{"formula": "MoOBr3 adsorbed on Mo/N-terminated β-Mo2N(001)", "xc": "detailed balance with unit sticking on r²SCAN+rVV10//rev-vdW-DF2", "remark": "the same calculation in rev-vdW-DF2 missed its lab check on binding energies", "log10 k_des(200 °C) in s⁻¹": -44.5, "log10 k_des(300 °C) in s⁻¹": -33.4, "log10 k_des(400 °C) in s⁻¹": -25.6}
{"formula": "amorphous InGaZnO₄ cooled from the melt at 3 K/ps", "case": "O atom (bonded to 2 Ga and 1 Zn; 3.70 Å from the defect) at interstitial H (charge -1; as a hydroxyl; nearest metals Ga at 2.2 Å, In at 2.5 Å, Zn at 2.6 Å, Ga at 2.7 Å and Ga at 2.8 Å)", "xc": "HSE06 on r²SCAN geometries", "remark": "such values missed their lab check; a learned potential made the glass; it may ionize in a larger cell; metals trap two of the electrons, and in HSE06 such forms are almost never as stable as charge +1; includes a lasting rearrangement of the glass", "C_Q(¹⁷O) [MHz]": 4.79}
{"formula": "rutile titanium dioxide", "case": "substitutional platinum on the titanium site (Pt_Ti)", "xc": "hybrid DFT (HSE06)", "d_min(Pt–O), q = -1 [Å]": 2.02, "Δr(Pt) from the lattice site, q = -1 [Å]": 0.00, "d_min(Pt–O), q = -2 [Å]": 2.03, "Δr(Pt) from the lattice site, q = -2 [Å]": 0.00}
{"formula": "wz-GaN with a cation-site La concentration of 16.7%", "case": "fully relaxed, single Ga₄₀La₈N₄₈ SQS", "xc": "DFT (PBEsol)", "remark": "not checked against measurements", "√(C_33^D/ρ) [km/s]": 6.65}
{"formula": "reaction Si(CH3)2(N(C(CH3)(NCH3))(CH3))* → Si(CH3)(N(C(CH3)(NCH3))(CH3))* + CH3* on Ir(111)", "xc": "harmonic transition-state theory on optB88-vdW//rev-vdW-DF2", "remark": "the same calculation in rev-vdW-DF2 missed its lab check on barriers; only an estimate, as no saddle converged", "lg(k_fwd/s⁻¹) at 200 °C": 6.7, "lg(k_fwd/s⁻¹) at 300 °C": 7.7, "lg(k_fwd/s⁻¹) at 400 °C": 8.4, "log10 of the reverse rate coefficient in s⁻¹ per surface site at 300 °C, for unit coverages of the reacting species": 3.1}
{"formula": "non-crystalline In-Zn oxide of metal composition In:Zn = 1:3", "case": "O atom (bonded to 1 In and 3 Zn; 3.09 Å from the defect) at interstitial H (charge -1; as H on metal; nearest metals Zn at 1.7 Å, Zn at 1.7 Å, Zn at 2.6 Å, Zn at 2.6 Å and Zn at 2.7 Å)", "xc": "DFT (r2SCAN)", "remark": "not checked against measurements; a learned potential made the glass; usually not the lowest form at this charge; without the cell's charged background, about 0.2 eV higher per unit of positive charge; with the core hole its sign may differ", "initial-state oxygen 1s core-electron binding energy minus its mean value in the film without defects [eV]": 0.48, "initial-state contribution to the O 1s binding energy shift, referenced to the same atom with no defect present [eV]": 0.01}
{"formula": "freestanding Al₂O₃ thin film with (100) surfaces and 6 cation layers derived from the bulk θ structure (C2/m)", "case": "5 H₂O adsorbed per side per 33 Å², (2×1) surface unit cell, indices of the 11.8 × 2.9 × 5.6 Å bulk cell", "xc": "r²SCAN on r²SCAN+rVV10 geometries", "remark": "the same calculation in r2SCAN+rVV10 missed its lab check", "surface energy (mean of both faces, relative to the crystal and free H2O at 0 K) [J/m^2]": -0.98, "[E(slab + n H₂O) − E(bare slab) − n E(H₂O)]/n [eV]": -0.721}
{"formula": "gaseous Ru(MeCp)H", "case": "name: hydrido(methylcyclopentadienyl)ruthenium", "xc": "ωB97X-D3(BJ)", "net atomic charge of ruthenium in the Hirshfeld scheme [e]": 0.28, "Hirshfeld charge on the MeCp ligand [e]": -0.08, "Hirshfeld charge of the lone H atom attached to the central Ru atom [e]": -0.20}
{"formula": "VN (vanadium nitride)", "sg": "P-6m2", "case": "neutral vacancy on the vanadium sublattice (v_V), with pure vanadium as the reservoir for the removed atom", "xc": "PBEsol on rescaled r²SCAN geometries", "remark": "not checked against measurements", "ΔE_f [eV]": 4.78}
{"formula": "isolated slab with 8 metal-atom layers built from bulk P21/c HfO₂ in the (-101) orientation", "case": "HF uptake: 3 per 35 Å² per face", "xc": "r²SCAN+rVV10", "remark": "not checked against measurements; sensitive to the arrangement of H; the k-mesh can miss a band edge", "electron affinity (EA) based on the bulk conduction band edge, averaged over the top and bottom surfaces [eV]": 3.46}
{"formula": "(Mg, Hf)-codoped w-AlN with Mg on 25% and Hf on 25% of cation sites", "case": "fully relaxed, single Al₂₄Mg₁₂Hf₁₂N₄₈ SQS", "xc": "r²SCAN+rVV10", "√(C_33^D/ρ) [km/s]": 6.63}
{"formula": "gas-phase dissociation ZnMe2(NCMe)⁺ → ZnMe2⁺ + MeCN", "case": "NCMe: acetonitrile", "xc": "ωB97M-V//ωB97X-D3(BJ)", "remark": "not checked against measurements", "dissociation energy D_0 [eV]": 1.63}